Computed values

At the r2SCAN+D3(BJ) level, H1 Mg1 P1 Ra1 (P3m1) (-1% biaxial strain in the (0001) plane) shows a lowest optical phonon at the zone centre (negative if imaginary) of 124.8 cm⁻¹, a mean electronic relative permittivity of 6.691, a long-wavelength refractive index (mean over directions) of 2.587 and a birefringence (extraordinary less ordinary index) of -0.055. At the Stillinger-Weber (force field) level, Hg1 S2 Zn1 (I-42d) shows a shear modulus (Hill average) of 23.06 GPa, a Young's modulus (Hill average) of 62.74 GPa, an elastic constant C11 of 101.8 GPa, an elastic constant C12 of 63.18 GPa, an elastic constant C13 of 61.96 GPa and an elastic constant C33 of 95.86 GPa. At the HISS level, Ag1 Se2 Tl1 (R-3m) (+2.4% biaxial strain in the (11-20) plane) (remark: doubtful: the cells may differ in a second way, such as a distortion that only some of them made, so their differences needn't come from the stated change) shows a calculated band gap of 0.50 eV. Experimentally, unstrained Ag1 Se2 Tl1 (phase not stated) has a band gap of 0.72 eV. At the DFT (PBEsol) level, Cu3 Sn1 (P63/mmc) (+2% biaxial strain in the (0001) plane) shows a density of states within about 0.2 eV of the Fermi level of 0.284 states/eV per atom and a mean in-plane stress, positive in tension of 3.177 GPa. At the rVV10 level, Ge2 Si4 Ti2 V1 (C222) shows a volume of 14.6 Å³ per atom. According to PET-OMat-S+D3(BJ) (machine-learned potential), Cd1 Te6 Zn5 (R3m) has a bulk modulus of 47 GPa. At the GFN1-xTB (tight binding) level, Al3 As6 Ga2 In1 (P3m1) (+4.5% biaxial strain in the (0001) plane) shows an energy relative to the unstrained cell of 31.59 meV/atom and a mean in-plane stress, positive in tension of 4.599 GPa. At the DFT (PBEsol) level, Al1 Ga1 Pd1 Ru1 (Pmmm) shows a formation energy of -0.68 eV per atom. At the HSE06 hybrid DFT level, Al1 Cu1 Pt1 Rh1 (Pmmm) shows a volume of 13.3 Å³ per atom. According to r2SCAN+rVV10, Ge1 Se4 Sn3 (Pm) (-0.75% uniaxial strain along [010]) has a volume of 26.4 Å³ per atom. According to r2SCAN+SOC, O4 Pt1 Ru1 (Cmmm) (+1.2% biaxial strain in the (001) plane) has a calculated band gap of 0.00 eV. According to PET-OMat-S (machine-learned potential), B2 Mn2 Si1 (Cmmm) (-1.6% biaxial strain in the (001) plane) (remark: doubtful: it relaxed to a cell whose proportions differ from the given one's by over 8%) has a lowest optical phonon at the zone centre (negative if imaginary) of 200.4 cm⁻¹. According to SevenNet-l3i5 (machine-learned potential), Mn1 Pt4 Ta2 V1 (Cmmm) (remark: without LO-TO splitting) has a highest zone-center phonon frequency of 208 cm⁻¹. At the PET-OMat-S (machine-learned potential) level, In1 Mg1 Zn1 (F-43m) shows a formation energy of -0.06 eV per atom. At the optB86b-vdW level, IrCu (P4/nmm) shows an elastic Debye temperature of 362.7 K. According to optB88-vdW, TaMoSiC3 (P3m1) has a density of states within about 0.2 eV of the Fermi level of 0.524 states/eV per atom.